When the (In_Ge + N_Ge) complex in Ge-I (at the measured lattice, charge 0, atom: N with 3 Ge at 2.06 Å and 1 In at 2.34 Å, part of the defect) is calculated with r2SCAN ΔSCF (remark: such values missed their lab check; one k-point can split like atoms by about 0.3 eV), the initial-state N 1s binding-energy shift with respect to the N_Ge defect with charge -1 is 1.34 eV.
We ran PBEsol ΔSCF on HSE06 geometries on an N atom (bonded to 4 Ga at 1.94 to 1.99 Å; 3.1 Å from the defect's centre; 6.0 Å into the GaN from the interface at the N face (000-1) of GaN) at an N vacancy (charge 0; spin moment 1 μB; 6.0 Å into the GaN from the interface at the N face (000-1) of GaN) in a stack of GaN/Si3N4 heterostructure formed on the polar surfaces of GaN (remark: atoms' shifts narrowly missed their lab check; one small model of the interface) and found that its initial-state contribution to the N 1s core-level shift relative to the mean line position inside defect-free GaN is 0.10 eV and its core-hole relaxation part of the N 1s chemical shift with respect to the mean line inside the defect-free GaN is -0.11 eV.